Calculated properties

MoZrN2 [Pnma, no. 62], (010) facet, t_film = 6.1 Å; r2SCAN meta-GGA; mean distance to the nearest neighbour: 2.062 Å; distance between the film's outermost nuclei: 4.566 Å; shortest distance between two atoms: 2.017 Å